Computed values

PBEsol run on CuAgBr2 in P-4m2 (remark: doubtful: the cell and its end members may not have kept one structure) finished: E_mix (ref. CuBr and AgBr, both F-43m) = 5.290 meV per atom